[r²SCAN+rVV10] In3RhMgTb (Pmma): shear modulus μ = 41 GPa, tensile modulus = 106 GPa
[r2SCAN meta-GGA] ZrTiGe (P4/nmm), no spin: shear modulus μ = 71.3 GPa, tensile modulus = 182 GPa
[GGA-PBEsol] Sc3SiB6 (Pmma): shear modulus μ = 154 GPa, tensile modulus = 359 GPa
[r2SCAN meta-GGA] Ga9Ir3Dy2 (Cmcm): shear modulus μ = 78 GPa, tensile modulus = 199 GPa
[r2SCAN meta-GGA] Nb3Zr13N16 (Pm-3m): shear modulus μ = 138 GPa, tensile modulus = 354 GPa
[r2SCAN meta-GGA] Sn2CuCoY2 (P21/m): shear modulus μ = 52 GPa, tensile modulus = 128 GPa
[r2SCAN meta-GGA] Zr2Si2AsSe (P4/nmm): shear modulus μ = 78 GPa, tensile modulus = 191 GPa
[r²SCAN+rVV10] MnClF (Pmmn): shear modulus μ = 12 GPa, tensile modulus = 31 GPa
[r2SCAN meta-GGA] ReMo2Ca2TlO12 (I41/a): shear modulus μ = 25 GPa, tensile modulus = 65 GPa
[r2SCAN meta-GGA] Al2IrCo (Fm-3m): shear modulus μ = 100 GPa, tensile modulus = 258 GPa
[r2SCAN meta-GGA] Nd2Ge2O7 (Fd-3m): shear modulus μ = 107 GPa, tensile modulus = 273 GPa
[r2SCAN meta-GGA] full-Heusler Ni2HfSn (Fm-3m): shear modulus μ = 57 GPa, tensile modulus = 153 GPa
[r2SCAN meta-GGA] Os2BaP2 (I4/mmm): shear modulus μ = 53 GPa, tensile modulus = 136 GPa
[r2SCAN meta-GGA] Ru3CoSi4 (Im-3m): shear modulus μ = 95 GPa, tensile modulus = 254 GPa
[GGA-PBEsol] CrB-type TaB: shear modulus μ = 227 GPa, tensile modulus = 545 GPa
[r²SCAN+rVV10] AuBi4Te3 (R-3m): shear modulus μ = 17 GPa, tensile modulus = 44 GPa
[r²SCAN+rVV10] VK3S4 (Pnma): shear modulus μ = 11 GPa, tensile modulus = 28 GPa
[r2SCAN meta-GGA] inverse Heusler CoFe2Ge: shear modulus μ = 76 GPa, tensile modulus = 201 GPa
[r²SCAN+U] Mo5Fe4CoSr10O30 (P-1): shear modulus μ = 47 GPa, tensile modulus = 128 GPa
[r²SCAN+rVV10] CsAl6O2N5 (I-42m): shear modulus μ = 46 GPa, tensile modulus = 107 GPa
[r2SCAN meta-GGA] PbY2O5 (Pnma): shear modulus μ = 64 GPa, tensile modulus = 168 GPa
[r²SCAN+D4] AgTe (P-421m): shear modulus μ = 11 GPa, tensile modulus = 30 GPa
[r²SCAN+rVV10] AlLiC (F-43m): shear modulus μ = 147 GPa, tensile modulus = 326 GPa
[r2SCAN meta-GGA] ordered CaHf0.5Ti0.5O3 (Pc): shear modulus μ = 91 GPa, tensile modulus = 229 GPa
[r²SCAN+rVV10] Cs4Bi2O5 (P21/m): shear modulus μ = 8 GPa, tensile modulus = 22 GPa
[r2SCAN meta-GGA] Ac6WO12 (R-3): shear modulus μ = 47 GPa, tensile modulus = 124 GPa
[r2SCAN meta-GGA] Ni2IrPt2 (R-3m): shear modulus μ = 108 GPa, tensile modulus = 283 GPa
[r2SCAN meta-GGA] AlBiO3 (I4/m): shear modulus μ = 57 GPa, tensile modulus = 139 GPa
[r²SCAN+U] α-V2Zn3O8: shear modulus μ = 52 GPa, tensile modulus = 138 GPa
[r2SCAN meta-GGA] LaAsS (Pnma): shear modulus μ = 48 GPa, tensile modulus = 119 GPa
[r2SCAN meta-GGA] KNaUSiO6 (P42/m): shear modulus μ = 32 GPa, tensile modulus = 84 GPa
[r²SCAN+rVV10] ordered In0.25Ga0.75BO3 (R32): shear modulus μ = 86 GPa, tensile modulus = 227 GPa